First-principles data

Task: estimate the DFT (r2SCAN) result for migration of the S interstitial in wurtzite BeO (path: the lowest for long-range travel, charge -2) (remark: a rival form or path lies close; not checked against measurements).
Answer: migration barrier at a hydrostatic volume change of -1.5% 3.699 eV, migration barrier at a hydrostatic volume change of +1.5% 3.583 eV, migration barrier at -2% biaxial strain in the (001) plane 4.089 eV, migration barrier at -1% strain under uniaxial stress along [100] in the most favourable orientation 3.571 eV and migration barrier at +1% strain under uniaxial stress along [100] in the most favourable orientation 3.408 eV

Task: estimate the DFT (r2SCAN) result for migration of the Pt interstitial in periclase (MgO) (path: the lowest for long-range travel, charge +2) (remark: not checked against measurements).
Answer: migration barrier at a hydrostatic volume change of -1.5% 0.790 eV, migration barrier at a hydrostatic volume change of +1.5% 0.817 eV, migration barrier at -2% biaxial strain in the (001) plane in the most favourable orientation 0.881 eV, migration barrier at +2% biaxial strain in the (001) plane in the most favourable orientation 1.295 eV, migration barrier at -1% strain under uniaxial stress along [110] in the most favourable orientation 0.841 eV and migration barrier at +1% strain under uniaxial stress along [110] in the most favourable orientation 0.909 eV

Q: What does DFT (r2SCAN) give for Hf migration by the interstitial mechanism in BN in F-43m (path: the lowest for long-range travel, charge +2) (remark: not checked against measurements)?
A: The migration barrier at a hydrostatic volume change of -1.5% is 3.843 eV, the migration barrier at a hydrostatic volume change of +1.5% is 3.906 eV, the migration barrier at -2% biaxial strain in the (001) plane in the most favourable orientation is 4.344 eV, the migration barrier at +2% biaxial strain in the (001) plane in the most favourable orientation is 4.059 eV, the migration barrier at -1% strain under uniaxial stress along [110] in the most favourable orientation is 4.016 eV and the migration barrier at +1% strain under uniaxial stress along [110] in the most favourable orientation is 3.826 eV.

Task: estimate the DFT (r2SCAN) result for migration of the Sb interstitial in alpha-quartz GeO$_2$ (path: the lowest for long-range travel along one line, charge +3) (remark: a rival form or path lies close; not checked against measurements).
Answer: migration barrier at a hydrostatic volume change of -1.5% 0.879 eV, migration barrier at a hydrostatic volume change of +1.5% 0.850 eV, migration barrier at -2% biaxial strain in the (001) plane 0.923 eV, migration barrier at +2% biaxial strain in the (001) plane 0.809 eV, migration barrier at -1% strain under uniaxial stress along [100] in the most favourable orientation 0.920 eV and migration barrier at +1% strain under uniaxial stress along [100] in the most favourable orientation 0.866 eV

Task: estimate the DFT (r2SCAN) result for vacancy-mediated S diffusion on the Si sublattice in 3C-SiC (path: the lowest for long-range travel, charge +1) (remark: a rival form or path lies close; not checked against measurements).
Answer: migration barrier at a hydrostatic volume change of -1.5% 5.783 eV, migration barrier at a hydrostatic volume change of +1.5% 5.465 eV, migration barrier at -2% biaxial strain in the (001) plane in the most favourable orientation 5.542 eV, migration barrier at +2% biaxial strain in the (001) plane in the most favourable orientation 5.111 eV, migration barrier at -1% strain under uniaxial stress along [110] in the most favourable orientation 5.695 eV and migration barrier at +1% strain under uniaxial stress along [110] in the most favourable orientation 5.556 eV

Q: What does DFT (r2SCAN) give for migration of the Cr interstitial in rhombohedral LaAlO$_3$ in #167 (path: the lowest for long-range travel, charge +2) (remark: rough, as the host's stress is far from linear; a rival form or path lies close; the supercell may bias an open shell's anisotropy; not checked against measurements)?
A: The migration barrier at a hydrostatic volume change of -1.5% is 2.136 eV, the migration barrier at a hydrostatic volume change of +1.5% is 1.944 eV and the migration barrier at +2% biaxial strain in the (001) plane is 1.533 eV.

Task: estimate the DFT (r2SCAN) result for migration of the S interstitial in theta-Al$_2$O$_3$ (path: the lowest for long-range travel along one line, charge 0) (remark: not checked against measurements).
Answer: migration barrier at a hydrostatic volume change of -1.5% 0.144 eV, migration barrier at a hydrostatic volume change of +1.5% 0.055 eV, migration barrier at +2% biaxial strain in the (001) plane 0.204 eV, migration barrier at -1% strain under uniaxial stress along [100] 0.079 eV and migration barrier at +1% strain under uniaxial stress along [100] 0.120 eV

Task: estimate the DFT (r2SCAN) result for migration of the vanadium interstitial in fluorite CaF$_2$ (path: the lowest for long-range travel, charge +2) (remark: depends on the cell's size; the supercell may bias an open shell's anisotropy; not checked against measurements).
Answer: migration barrier at a hydrostatic volume change of -1.5% 2.662 eV, migration barrier at a hydrostatic volume change of +1.5% 2.446 eV, migration barrier at -2% biaxial strain in the (001) plane in the most favourable orientation 2.671 eV, migration barrier at +2% biaxial strain in the (001) plane in the most favourable orientation 2.264 eV, migration barrier at -1% strain under uniaxial stress along [110] in the most favourable orientation 2.528 eV and migration barrier at +1% strain under uniaxial stress along [110] in the most favourable orientation 2.471 eV